Task: estimate the ωB97X-D3(BJ) result for gas-phase ligand exchange between Al(C2H5)2Cl and Zn(C2H5)2 to form Al(C2H5)3 and Zn(C2H5)Cl.
Answer: Al-C distance (new bond in the first product) 1.96 Å, Al-C Mayer bond order (new bond in the first product) 1.03, Hirshfeld charge on the Al in the first product 0.57 e, Zn-Cl distance (new bond in the second product) 2.11 Å, Zn-Cl Mayer bond order (new bond in the second product) 1.02 and Hirshfeld charge on the Zn in the second product 0.50 e

Task: estimate the RPBE + transition-state theory with a kT/h prefactor result for a dangling bond of Si3≡Si• type near the Si(001)/HfSiO4 interface (0.6 Å into the Si from interface 1, the upper (001) face of Si against HfSiO4, total charge 0, reaction: Si-H + HF → Si-F + H2) (remark: one path at one site in one model; not checked against measurements).
Answer: log10 of the zero-point-corrected forward rate per second (at 125 °C) 0.2, log10 of the zero-point-corrected forward rate per second (at 400 °C) 5.6, log10 of the zero-point-corrected reverse rate per second (at 125 °C) -4.9 and log10 of the zero-point-corrected reverse rate per second (at 400 °C) 2.6

Q: What does HISS give for F on O's site in amorphous In-Ga-Zn oxide (In:Ga:Zn = 3:1:1) (at an O site originally bonded to In at 2.12 Å, In at 2.24 Å, In at 2.34 Å, In at 2.37 Å) (remark: a learned potential made the glass; not checked against measurements; one site in one model; one of its charges may have a lower form; the ion has left its site, so it's more like an interstitial near a neutral vacancy; includes a lasting rearrangement of the glass)?
A: The transition level below conduction band (+1/-1) is -0.98 eV.

Q: What does HSE give for W on Ga's site with added H near the interface of amorphous SiO2 on amorphous InGaZnO4 (model 2) (6.8 angstroms inside the InGaZnO4 (amorphous) from interface 1) (remark: one site in one model; includes a wider rearrangement of the stack; an unsure charge correction; not checked against measurements)?
A: The passivation reaction energy (negative if exothermic) exchanging atoms with H2 molecules (Fermi level at mid-gap of amorphous InGaZnO4) is -1.71 eV.

Q: What does rev-vdW-DF2 give for a single Ru-for-Si substitution 5.0 Å under the mixed Ni–Si termination of NiSi(010) (indexed with b < a < c) (remark: this method missed its lab check on pure metals)?
A: The substitution energy (Ru taken from solid Ru, Si returned to solid Si) is 2.76 eV.

Task: estimate the LAK + Landauer transport result for Zn at the Σ3(111)[1-10] symmetric tilt CTB of fcc Rh (substitutional at Rh site, 5.33 solute atoms/nm²) (remark: the same calculation in r2SCAN missed its lab check on pure metals' clean boundaries; may not be converged).
Answer: specific resistance added to the clean boundary's 0.314 fΩ m², specific resistance 0.382 fΩ m², mean electron reflection probability 46.0 % and Landauer conductance per area 1.206 ×10¹⁵ S/m²

Task: estimate the r²SCAN+rVV10 on rev-vdW-DF2 geometries result for single Hf atom on freestanding 1H-NbS2 monolayer with an S divacancy formed by removing the top and bottom S atoms of one column (remark: this method missed its lab check; noisy, as this method makes the sheet falsely magnetic).
Answer: energy relative to the free atom (at the transition state for passing through) -5.63 eV and energy relative to an adatom on the pristine sheet (at the transition state for passing through) 1.90 eV

Task: estimate the PBEsol (partly with r²SCAN force constants) + T-matrix and Boltzmann transport result for a sodium interstitial (Na(i)) in bixbyite In2O3 (charge state +1, free-carrier scattering neglected, defect concentration 1 × 10²⁰ cm⁻³, T = 300 K, RTA) (remark: the same calculation in r2SCAN missed its lab check on dopants that give free carriers; the defect's scattering is probably a little low).
Answer: phonon frequency (below which 50% of the heat is carried) 1.4 THz and phonon mean free path (below which 50% of the heat is carried) 130 nm

Task: estimate the LAK on r²SCAN geometries result for an O atom (bonded to 2 In and 2 Zn; 3.95 Å from the defect) at interstitial H (charge -1; as H on metal; nearest metals Zn at 1.7 Å, In at 1.9 Å, Zn at 2.9 Å, Zn at 3.3 Å and Zn at 3.4 Å) in amorphous In-Zn-O with In:Zn = 1:1 (remark: such values missed their lab check; a learned potential made the glass; usually not the lowest form at this charge; includes a lasting rearrangement of the glass).
Answer: quadrupole coupling C_Q of ¹⁷O 1.16 MHz

Q: What does RPBE ΔSCF on r²SCAN+rVV10 geometries give for a C atom (in C13H17HfO; bonded to H, 2 C and Hf; one of 8 alike) of reacted Hf(MeCp)2Me(OMe) (split into C13H17HfO (on O) and CH3 (on Ru)) on (2×2)-O_hcp/Ru(0001) at θ_O = 0.25 (θ = 0.57 nm⁻²) (remark: not checked against measurements; other products may be lower; a charge-transfer final state, so the main line may lie higher)?
A: The core-level C 1s binding-energy shift (relative to C bonded to H, 2 C and Hf in gaseous Hf(MeCp)2Me(OMe), a mean over 8 such atoms, after adding the adsorbate-free surface's work function) is -0.10 eV.

Task: estimate the rev-vdW-DF2 result for the reaction Mo(CH2CHCH2)Cp(CO)2* + H* → Mo(CH2CHCH2)(CO)2* + CpH* on Mo(111) (remark: this method missed its lab check; the path may rise further; the barrier may be far too high, as the path may not begin at the reactant's lowest pose; only an estimate, as no saddle converged).
Answer: activation barrier from the separately adsorbed reactants 1.74 eV

Q: What does LAK on r²SCAN geometries give for a Zn atom (bonded to 4 O; 3.47 Å from the defect) at an O vacancy holding one H (charge -1; as H on metal; the missing O was bonded to 1 Ga and 2 Zn; nearest metals Zn at 1.4 Å, Ga at 1.6 Å, Zn at 2.3 Å, Zn at 3.2 Å and Zn at 3.3 Å) in amorphous Ga-Zn-O with Ga:Zn = 1:2 (remark: such values missed their lab check; a learned potential made the glass; metals trap two of the electrons, and in HSE06 such forms are almost never as stable as charge +1)?
A: The quadrupole coupling C_Q of ⁶⁷Zn is -18.7 MHz.